CuPtSr in Imma by SevenNet-0 (machine-learned potential) -> lowest optical phonon at the zone centre (negative if imaginary) 81.69 cm⁻¹